Ca-Zr-Pd compound Ca2ZrPd9 in P4/mmm, tetragonal; r²SCAN; lattice constant a: 4.051 Å; lattice constant c: 12.24 Å
CdHgZn2Te4 in P-4m2, Ga substituting for Hg, 1 in 4; r²SCAN; lattice constant a: 4.471 Å; lattice constant c: 12.74 Å; mean distance from the doped site to its 4 nearest neighbours: 2.769 Å; change in volume per atom: 0.035 %
Nb-V compound NbV2 in P63/mmc, hexagonal, Ti_V (6-fold site), 1 out of 24; r²SCAN; lattice constant a: 5.083 Å; lattice constant c: 8.122 Å; mean distance from the doped site to its 6 nearest neighbours: 2.562 Å; change in volume per atom: 0.501 %
SrTa4O11 in P6322, Au substituting for Ta (site 1 of 2), 1 in 8; r²SCAN; lattice constant a: 6.252 Å; lattice constant c: 12.32 Å; mean distance from the doped site to its 6 nearest neighbours: 1.988 Å; change in volume per atom: -0.635 %
MnRh6Al5 in Cmmm; r²SCAN; lattice constant a: 4.223 Å; lattice constant b: 12.67 Å; lattice constant c: 5.981 Å; density: 8.377 g/cm³; mean distance to the nearest neighbour: 2.569 Å; shortest distance between two atoms: 2.560 Å
tin silicide Sn3Si5 in P3m1, trigonal; r²SCAN; lattice constant a: 4.096 Å; lattice constant c: 13.80 Å
lutetium vanadium oxide LuVO4 in C2/c, monoclinic, Rh_V, 1 out of 4; HSE06; lattice constant a: 4.991 Å; lattice constant c: 11.00 Å; mean distance from the doped site to its 4 nearest neighbours: 1.835 Å; change in volume per atom: 0.327 %
CsCl-type RhIn in Pm-3m, Ti substituting for Rh, 1 in 16; r²SCAN; lattice constant a: 3.215 Å; mean distance from the doped site to its 8 nearest neighbours: 2.836 Å; change in volume per atom: 1.002 %
MnB2 in C2/m; r²SCAN; lattice constant a: 5.075 Å; lattice constant b: 2.930 Å; lattice constant c: 6.293 Å; density: 5.643 g/cm³; mean distance to the nearest neighbour: 1.854 Å; mean distance from Mn to its 10 nearest neighbours: 2.146 Å [experiment: MnB2 (P6/mmm): density 5.3 g/cm³]
BBaO5P in P3121, trigonal, S_O (next to 1 B and 1 P), 1 out of 15; HSE06; lattice constant a: 7.339 Å; lattice constant c: 7.038 Å; mean distance from the doped site to its 2 nearest neighbours: 1.998 Å; change in volume per atom: 6.737 %
CdO4S in Cmcm, orthorhombic, N_O (2-fold site), 1 out of 24; r²SCAN; lattice constant a: 5.356 Å; lattice constant b: 8.218 Å; lattice constant c: 7.205 Å; mean distance from the doped site to its nearest neighbour: 1.563 Å; change in volume per atom: 0.496 %
HfS2Se6Sn3 in Pm, monoclinic, As_S (next to 1 Hf and 2 Sn), 1 out of 4; r²SCAN+D3(BJ); lattice constant a: 6.543 Å; lattice constant b: 3.767 Å; lattice constant c: 12.43 Å; mean distance from the doped site to its 3 nearest neighbours: 2.740 Å; change in volume per atom: 0.389 %
nickel carbide Ni3C in P6322, hexagonal; r²SCAN; lattice constant a: 4.541 Å; lattice constant c: 4.279 Å; density: 8.174 g/cm³; mean distance to the nearest neighbour: 1.872 Å; shortest distance between two atoms: 1.872 Å [experiment: Ni3C (R-3c): density 7.957 g/cm³ (298 K)]
Sc-Rh-Pt-Ga compound Sc4Rh2PtGa in R-3m, rhombohedral, Zn_Ga, 1 out of 4; r²SCAN; lattice constant a: 4.605 Å; lattice constant c: 22.70 Å; mean distance from the doped site to its 8 nearest neighbours: 2.833 Å; change in volume per atom: -0.180 %
Ge3Si10Sn in R3m, rhombohedral, In_Ge (site 2 of 3), 1 out of 9; r²SCAN; lattice constant a: 3.936 Å; lattice constant c: 68.25 Å; mean distance from the doped site to its 4 nearest neighbours: 2.539 Å; change in volume per atom: 1.090 %
strontium niobium oxide SrNb5O8 in P4/m, tetragonal; r²SCAN; lattice constant a: 6.565 Å; lattice constant c: 4.105 Å